Simulation summary

With r2SCAN+U, we obtain for CrVO4-type TiPO4 an electron DOS mass mde of 4.3 mₑ, an effective density of states at the conduction band edge at 300 K of 2.2e+20 cm^-3, a gap to the next-higher conduction band in the same spin channel of 0.19 eV, a mh of 4.7 mₑ, a density of states effective mass of holes of 9.4 mₑ and an effective valence band density of states (300 K) of 7.3e+20 cm^-3.

Calculations on Ca6AlCr3Si6O24 in C2/c with r2SCAN+U yield an electron DOS mass mde of 14 mₑ, an effective density of states at the conduction band edge at 300 K of 1.3e+21 cm^-3, a gap to the next-higher conduction band in the same spin channel of 0.00 eV, an E_CBM(opposite spin) − E_CBM of 0.04 eV, a mh of 10 mₑ and a density of states effective mass of holes of 7.3 mₑ.

Calculations on MgInNpCl6 in P-31c with r2SCAN+rVV10 yield an electron DOS mass mde of 24 mₑ, an effective density of states at the conduction band edge at 300 K of 3e+21 cm^-3, a gap to the next-higher conduction band in the same spin channel of 0.00 eV, an E_CBM(opposite spin) − E_CBM of 0.83 eV, a mh of 28 mₑ and a density of states effective mass of holes of 15 mₑ.

With r2SCAN+U, we obtain for SrCo2(PO4)2 in P-1 an electron DOS mass mde of 27 mₑ, an effective density of states at the conduction band edge at 300 K of 3.6e+21 cm^-3, a gap to the next-higher conduction band in the same spin channel of 0.00 eV, a density of states effective mass of holes of 17 mₑ, an effective valence band density of states (300 K) of 1.7e+21 cm^-3 and an energy separation to the next valence band of the same spin of 0.01 eV.

Calculations on Cs2SrCrI6 in C2/m with r2SCAN+U+rVV10 yield an electron DOS mass mde of 4.5 mₑ, an effective density of states at the conduction band edge at 300 K of 2.4e+20 cm^-3, a gap to the next-higher conduction band in the same spin channel of 2.45 eV, an E_CBM(opposite spin) − E_CBM of 1.82 eV, a mh of 4.0 mₑ and a density of states effective mass of holes of 2.6 mₑ.

With r2SCAN, we obtain for NaCoIO6 in P312 an electron DOS mass mde of 13 mₑ, an effective density of states at the conduction band edge at 300 K of 1.2e+21 cm^-3, a gap to the next-higher conduction band in the same spin channel of 0.00 eV, an E_CBM(opposite spin) − E_CBM of 0.91 eV, a mh of 11 mₑ and a density of states effective mass of holes of 11 mₑ.

Calculations on SrFe12O19 in P63/mmc with r2SCAN+U yield an electron DOS mass mde of 3.6 mₑ, an effective density of states at the conduction band edge at 300 K of 1.7e+20 cm^-3, a gap to the next-higher conduction band in the same spin channel of 0.00 eV, an E_CBM(opposite spin) − E_CBM of 0.33 eV, a mh of 3.0 mₑ and a density of states effective mass of holes of 3.6 mₑ.

With r2SCAN, we obtain for KBeAs in P-6m2 an electron DOS mass mde of 1.4 mₑ, an effective density of states at the conduction band edge at 300 K of 4e+19 cm^-3, an energy distance from the lowest conduction band to the next of 2.24 eV, a mh of 0.53 mₑ, a density of states effective mass of holes of 1.7 mₑ and an effective valence band density of states (300 K) of 5.6e+19 cm^-3.

Calculations on Cs3NaRe6(CN)6S8 in Pmna with r2SCAN yield an electron DOS mass mde of 6.2 mₑ, an effective density of states at the conduction band edge at 300 K of 3.9e+20 cm^-3, an energy distance from the lowest conduction band to the next of 0.00 eV, a mh of 26 mₑ, a density of states effective mass of holes of 12 mₑ and an effective valence band density of states (300 K) of 1.1e+21 cm^-3.

With r2SCAN+rVV10, we obtain for Cs2RbK3Br6 in C2/m an electron DOS mass mde of 0.38 mₑ, an effective density of states at the conduction band edge at 300 K of 6e+18 cm^-3, an energy distance from the lowest conduction band to the next of 0.74 eV, a mh of 3.7 mₑ, a density of states effective mass of holes of 5.5 mₑ and an effective valence band density of states (300 K) of 3.2e+20 cm^-3.

Calculations on K2CeI4Cl2 in C2/m with r2SCAN+rVV10 yield an electron DOS mass mde of 36 mₑ, an effective density of states at the conduction band edge at 300 K of 5.4e+21 cm^-3, an energy distance from the lowest conduction band to the next of 0.16 eV, a mh of 1.1 mₑ, a density of states effective mass of holes of 1.5 mₑ and an effective valence band density of states (300 K) of 4.6e+19 cm^-3.

With r2SCAN, we obtain for Ag4P2S7 in C2/c an electron DOS mass mde of 1.4 mₑ, an effective density of states at the conduction band edge at 300 K of 4.3e+19 cm^-3, an energy distance from the lowest conduction band to the next of 0.12 eV, a mh of 1.7 mₑ, a density of states effective mass of holes of 3.0 mₑ and an effective valence band density of states (300 K) of 1.3e+20 cm^-3.